Calculated properties

Compound, Symmetry, Method, Result
NaK3Rb2F6, No. 12, r2SCAN meta-GGA, ⟨V_Bader⟩(Rb) 24.9 Å³; ⟨V_Bader⟩(K) 19.6 Å³; ⟨V_Bader⟩(Na) 9.4 Å³; ⟨V_Bader⟩(F) 18.2 Å³
LaAu3Ga4, P4/mmm, r2SCAN meta-GGA, ⟨V_Bader⟩(La) 22.6 Å³; ⟨V_Bader⟩(Au) 25.2 Å³; ⟨V_Bader⟩(Ga) 15.9 Å³
Co3FeLa2Si4, No. 115, r2SCAN meta-GGA, ⟨V_Bader⟩(La) 20.2 Å³; ⟨V_Bader⟩(Fe) 13.6 Å³; ⟨V_Bader⟩(Co) 14.1 Å³; ⟨V_Bader⟩(Si) 16.9 Å³
ThPdIn, P-62m, r2SCAN meta-GGA, ⟨V_Bader⟩(Th) 23.8 Å³; ⟨V_Bader⟩(Pd) 23.6 Å³; ⟨V_Bader⟩(In) 22.6 Å³
BaTe, P63/mmc, r2SCAN+rVV10, ⟨V_Bader⟩(Ba) 31.0 Å³; ⟨V_Bader⟩(Te) 54.8 Å³
NiHf4Ge4, No. 12, r2SCAN meta-GGA, ⟨V_Bader⟩(Hf) 15.1 Å³; ⟨V_Bader⟩(Ni) 14.4 Å³; ⟨V_Bader⟩(Ge) 19.9 Å³
C11H21N3, No. 9, r2SCAN+rVV10, ⟨V_Bader⟩(C) 8.7 Å³; ⟨V_Bader⟩(H) 6.5 Å³; ⟨V_Bader⟩(N) 13.3 Å³
CoPt5As, P4/mmm, r2SCAN meta-GGA, ⟨V_Bader⟩(Co) 9.9 Å³; ⟨V_Bader⟩(Pt) 17.2 Å³; ⟨V_Bader⟩(As) 12.9 Å³
SnPd6Sr2P, No. 166, r2SCAN meta-GGA, ⟨V_Bader⟩(Sr) 20.5 Å³; ⟨V_Bader⟩(Pd) 22.8 Å³; ⟨V_Bader⟩(Sn) 22.8 Å³; ⟨V_Bader⟩(P) 14.3 Å³
CoCuLaBaO5, No. 99, r2SCAN+U, ⟨V_Bader⟩(Ba) 22.0 Å³; ⟨V_Bader⟩(La) 17.1 Å³; ⟨V_Bader⟩(Cu) 10.2 Å³; ⟨V_Bader⟩(Co) 9.0 Å³; ⟨V_Bader⟩(O) 12.6 Å³
Ta2Ag3Cs3S8, No. 5, r2SCAN+rVV10, ⟨V_Bader⟩(Cs) 38.4 Å³; ⟨V_Bader⟩(Ag) 22.3 Å³; ⟨V_Bader⟩(Ta) 13.8 Å³; ⟨V_Bader⟩(S) 32.5 Å³
BiSn5In7, No. 8, r2SCAN meta-GGA, ⟨V_Bader⟩(In) 26.5 Å³; ⟨V_Bader⟩(Sn) 29.5 Å³; ⟨V_Bader⟩(Bi) 33.7 Å³